bismite (Bi2O3), (11-1)-oriented surface, top layer O, then Bi, Bi, O and BiO2, from the bulk band edges by r2SCAN meta-GGA → EA 2.4 eV
ordered Ca3As1.5P0.5 (P21/c), (001)-oriented surface, top layer half a plane of Ca2As2, then 2 Ca, AsP, 2 Ca and Ca2As2, from the bulk band edges by HSE06 hybrid DFT → EA 2.1 eV
Mn0.267Al0.733Sb (F-43m), substitutionally disordered alloy by r²SCAN+rVV10 → mean magnitude of m_s(Mn) inside atomic spheres 4.09 μ_B, mean magnitude of m_s(Sb) inside atomic spheres 0.07 μ_B
CuLa3O2S3 (Pnma), substitutional Mg impurity at the Cu site (Mg_Cu) by r²SCAN with HSE06 band edges → E(+/0) - E_VBM 1.79 eV, E_CBM - E(+/0) 0.03 eV
tetragonal trirutile Ta2CrO6, (001)-oriented surface, top layer half a plane of CrO2, then TaO2 by r2SCAN meta-GGA → outward displacement of the outermost Cr atoms relative to the slab centre 0.49 angstrom
Sr3B2S6 (C2/c), S vacancy, site 8f at 0.07 0.2 0.93 by r²SCAN with HSE06 band edges → unpaired electron count at charge +2 0.00, unpaired electron count at charge +1 1, unpaired electron count at charge 0 0.00, unpaired electron count at charge -1 1
sulvanite-type VCu3Se4, (110)-oriented surface, top layer half a plane of Cu2Se2, then CuVSe2 by r2SCAN meta-GGA → surface energy σ 0.7 J m⁻²
InP, Pt_i migration, zinc-blende, q = +1, unpaired electrons: 1 by RPA+ on r²SCAN's orbitals (remark: r2SCAN's gap at that k-point is only 0.33 eV in one structure, and the RPA is unsure at small gaps; The program warned of lost_moment) → migration energy for three-dimensional diffusion 0.95 eV
Ge0.625V0.375S (Pnma), random alloy by r²SCAN+rVV10 → heat of mixing 111.8 meV per atom, regular-solution interaction parameter 0.954 eV per shared site, crystallographic density D_x 4.33 g/cc, relative excess volume V^E/V_Vegard -2.5 %
Ba2CaB2O6 (C2/m), substitutional N impurity at the O site (N_O), 8j, frac. coords. 0.02 0.28 0.27 by DD-RSH-CAM → E(+/0) - E_VBM 2.32 eV, E_CBM - E(+/0) 5.49 eV, E(0/−) - E_VBM 4.39 eV, E_CBM - E(0/−) 3.43 eV
TiSrO3 (I4/mcm), Mn_i migration, tetragonal, q = +3, unpaired electrons: 4 by r2SCAN meta-GGA → migration barrier in all three dimensions 1.47 eV
Sr2.7Ba0.3V2O8 (R-3m), random alloy by HSE06 hybrid DFT (remark: The cell didn't keep the structure that is given, since the atoms of one kind of site moved 0.20 Å together, so its values are those of a distorted form) → theoretical energy gap including spin-orbit interaction 5.33 eV, theoretical minimum vertical gap between the valence and conduction bands 5.57 eV
Mo3KCsO10 (P-1), (010)-oriented surface, top layer K, then O by r2SCAN meta-GGA → average surface stress (f_xx + f_yy)/2 (positive in tension) 0.1 N/m
Zr2CaTeO8 (Cmmm), Zr-on-Ca antisite (Zr_Ca) by HSE06 hybrid DFT (remark: further charges may be stable) → E(2+/0) - E_VBM 2.34 eV, E_CBM - E(2+/0) 1.60 eV
SnZrPd2 (Fm-3m), (111)-oriented surface, top layer Pd, then Zr by r2SCAN meta-GGA → work function 4.4 eV
β-Ca3N2, N vacancy defect (Vac_N) by r²SCAN with HSE06 band edges (remark: further charges may be stable) → emission FWHM at room temperature for hole capture in charge state +1 0.32 eV